Computed values

Calculations on orthorhombic Zn₇CoTe₈ (zinc cobalt telluride) (space group Pmm2, No. 25) with r²SCAN+rVV10 yield a net spin moment of 0.00 μB per atom. With HSE06, we obtain for monoclinic Mg₂In₃AlO₈ (magnesium indium aluminum oxide) (space group C2/m, No. 12) a theoretical energy band gap of 3.36 eV. Calculations on trigonal Ir₉Si₅ (iridium silicide) (space group P3̄m1, No. 164) with r²SCAN yield a shear modulus of 84 GPa and a Young's modulus E of 228 GPa. Calculations on the (100) surface of ThCu5Sn (space group Pnma) with r²SCAN+rVV10 yield an E_vac − EF of 3.44 eV. Calculations on cubic PdGeTe (space group P2₁3, No. 198) with r²SCAN+rVV10 yield a mean atomic volume of 20.8 A^3/atom. With optB86b-vdW, we obtain for monoclinic Pb₈S₁₁ (lead sulfide) (space group C2, No. 5) an E_f of -0.48 eV/atom. Calculations on hexagonal V₂WSe₃S₃ (space group P6₃cm, No. 185) with r²SCAN+rVV10 yield a site magnetic moment (max.) of 0.95 μB, a μ0M of 0.00 T and a min(E_non-FM) − EFM of -23 meV per magnetic atom. With r²SCAN, we obtain for monoclinic La₂BiV₃O₁₂ (lanthanum bismuth vanadium oxide) (space group C2/c, No. 15) an E_f of -2.88 eV/atom. With rev-vdW-DF2, we obtain for tetragonal silver(II) chloride (space group I4₁/amd, No. 141) a net spin moment of 0.00 μB per atom. With r²SCAN, we obtain for hexagonal intermetallic RuOs₃ (space group P6₃/mmc, No. 194) a mass density of 20.10 g/cm3, an energy relative to competing phases of 0 meV per atom, a cohesive energy per atom of 7.67 eV/atom and a density of states at the Fermi energy of 0.61 per eV per atom. Calculations on CaAlC (space group R-3m) with r²SCAN yield a mass density of 2.60 g/cm3, a cohesive energy per atom of 4.66 eV/atom and a density of states at the Fermi energy of 0.248 per eV per atom. Calculations on tetragonal OsZnGe (osmium zinc germanide) (space group I4mm, No. 107) (temperature: 300) with Boltzmann equation in PET-MAD, on a structure that the potential relaxed and DFT didn't yield a direction-averaged lattice thermal conductivity at 300 K from the phonon BTE with a machine-learning interatomic potential of 7.44 W/m·K, a lattice contribution to the thermal conductivity at 300 K, maximum over all directions (Boltzmann transport, machine-learnt potential) of 7.52 W/m·K, a phonon thermal conductivity κph in the direction where it is lowest, from the Boltzmann equation with an ML potential at 300 K of 7.40 W/m·K, a ratio of maximum to minimum directional lattice thermal conductivity at 300 K from the Boltzmann transport equation with a machine learning interatomic potential of 1.02, a mean phonon thermal conductivity κph at 300 K for isotopically pure material (Boltzmann transport, machine-learned force field) of 7.76 W/m·K and a phonon ⟨Γ/ω⟩ at 300 K (MLIP, BTE) of 1.09 %. Calculations on tetragonal CuBe₄O₅ (copper beryllium oxide) (space group P4₂/mmc, No. 131) with r²SCAN+U yield a bulk modulus of 213 GPa. Calculations on monoclinic NaTlGa₂Te₃ (sodium thallium gallium telluride) (space group C2/m, No. 12) with r²SCAN+rVV10 yield a mass density of 5.73 g/cm3, an energy relative to competing phases of 16 meV per atom and a cohesive energy per atom of 2.99 eV/atom. Calculations on PtGa2Te4 (space group P-3m1) with HSE06+D3 yield a mass density of 7.74 g/cm3 and an energy relative to competing phases of 60 meV per atom. Calculations on Y8CuP5S3 (space group P63/mmc) with r²SCAN yield a net spin moment of 0.00 μB per atom.